| crystal | symmetry | system | functional | remark | result |
|---|---|---|---|---|---|
| clean m-ZrO2(-111) | - | surface Zr atom (bonded to 6 O, and to N of the adsorbate; 1.1 Å below the adsorbate-free surface's top heavy atom; one of 4 alike) beside the adsorbed product of the step Hf(NMe2)3* → Hf(NMe2)2* + NMe2* (earlier: Hf(NMe2)4 dissociates at its bond to NMe2), coverage 0.75 per nm² | HSE06 ΔSCF on r2SCAN+rVV10 geometries | its lab check passed, but had no case like this; its calibration, in a metal, may not carry over; the product may have lower forms; less sure for a transition metal in a compound | Zr 3d5/2 core ionization energy (relative to the vacuum level of the surface with no adsorbate, calibrated using one experimental peak) 186.64 eV |
| monoclinic HfO2 | P21/c | C on O's site next to Sc on Hf's site, charge 0, at a 3-fold site of O, C1 symmetry, local vibrational mode: the only one, mainly a stretch of O-C | RPBE at r2SCAN's lattice | its lab check passed, but had no case like this | ω_harm 1044 cm^-1 |
| the gas-phase dissociative ionization e⁻ + W(CO)4(thf) → W(CO)4 + THF⁺ + 2 e⁻ | - | thf: tetrahydrofuran | PBE0-D3(BJ)//ωB97X-D3(BJ) | not checked against measurements | thermochemical threshold at 0 K 10.58 eV |
| amorphous InGaZnO_x (In/Ga/Zn molar ratio 1/1/4) | - | H atom (of a hydroxyl; nearest O at 0.988 and 1.70 Å; its O has Zn at 2.04 Å (which has 4 O), Ga at 2.07 Å (5 O), Zn at 2.31 Å (4 O)) at interstitial H (charge -1; as a hydroxyl; nearest metals Zn at 2.4 Å, Ga at 2.6 Å, Zn at 2.6 Å, Ga at 2.7 Å and Zn at 2.8 Å) | HSE06 on r2SCAN geometries | such values missed their lab check, which had only other elements; a learned potential made the glass; the structure isn't a minimum in HSE06; it may ionize in a larger cell; metals trap two of the electrons, and in HSE06 such forms are almost never as stable as charge +1; includes a lasting rearrangement of the glass | NQCC C_Q for ²H 0.220 MHz; EFG tensor asymmetry 0.06 |
| α-cristobalite SiO2(101) with 4.9 single silanols per nm² | - | band of the Si-O stretch of O bonded to Hf and Si (mixed with the Hf-O stretch of O bonded to Hf and Si; one mode per cell) at the reacting site before the step O-HfCl3* + MeNH2 → O-HfCl2(NHMe)* + HCl (earlier: HfCl4 binds at O-H and loses Cl as HCl), 1.6 nm² cell | r2SCAN+rVV10 | not checked against measurements | infrared band strength per cell for out-of-plane polarisation 380 km/mol |
| third transition state in the aqueous cleavage of the Si-C bond of SiF3-CH3 (a cluster model of a low-k organosilicate) by F⁻ | - | 6 further explicit waters, etchant at 1 mol/L, associative path; at this point: Si-C breaks and H transfer | ωB97M-V/SMD//B3LYP-D4 | - | WBI(Si–C_leaving) 0.38; IAO charge on the central Si atom 1.97 e; IAO atomic charge on the departing C atom -0.91 e |
| formation of N(CH3)2* and NH2* from (CH3)2NNH2* on rhodium (111) precovered with PF3 at an areal density of 3.0 × 10¹⁴ cm⁻² | - | 1.01 nm² cell | harmonic transition-state theory on RPBE//rev-vdW-DF2 | the layer rearranges into a higher form than its reference, and a lower one may exist; may be too fast, as any rise to the separated fragments isn't counted | log10 of the forward rate constant in s⁻¹ at 200 °C 6.6; log10 of the forward rate constant in s⁻¹ at 300 °C 7.9; log10 of the forward rate constant in s⁻¹ at 400 °C 8.9 |
| clean C54-TiSi2(001) | - | N atom (bonded to 2 C and Zr, and to Ti of the surface; one of 3 alike) of intact adsorbed ZrCp(NMe2)3, coverage 0.64 per nm² | r2SCAN ΔSCF on r2SCAN+rVV10 geometries | its lab check passed, but had no case like this; the thin slab distorts; the surface is metastable, as it has a lower form; at best metastable, as a reacted form is lower | N 1s binding energy (referenced to the Fermi level, calibrated to one measured line) 398.81 eV |
| IrAl | Pm-3m | randomly placed Ti atoms on Al sites, 2.8 per 100 lattice sites, or 6% of the Al sites | LDA on PBEsol geometries | - | DOS at EF 0.30 states/(eV atom) |
| OH adsorbate on Si-terminated TaSi2(10-12) bearing 11.8 O atoms nm⁻² | - | 1.53 nm² cell | rev-vdW-DF2 | the surface itself rearranges; the layer rearranges into a lower form than its reference; the layer has a lower arrangement that the search missed | adsorbate net charge from Bader charge analysis -0.79 e; adsorption-induced work function change -0.08 eV; harmonic ν_max of the adsorbate 3718 cm^-1 |
| the reaction SiH2I2* → SiHI2* + H* on Si-terminated Mo3Si(110) precovered with 8.9 Si per nm² | - | 1.35 nm² cell | harmonic transition-state theory on optB88-vdW//rev-vdW-DF2 | the same calculation in rev-vdW-DF2 missed its lab check on clean surfaces' barriers; an adsorbed state may be short-lived; DFT didn't follow the whole path | log10 of the reverse rate constant in s⁻¹ at 300 °C, per site at unit coverages 3.8 |
| amorphous In-Ga-Zn oxide (In:Ga:Zn = 2:1:3) | - | O atom (bonded to 2 In and 2 Zn; 2.98 Å from the defect) at an O vacancy (charge 0; the missing O was bonded to 2 In and 1 Zn; nearest metals In at 2.0 Å, Zn at 2.3 Å, In at 2.6 Å, Zn at 2.6 Å and In at 3.0 Å) | DFT-r2SCAN | such values missed their lab check; a learned potential made the glass; it may ionize in a larger cell | ¹⁷O quadrupole coupling constant (C_Q) 3.43 MHz; EFG tensor asymmetry 0.11 |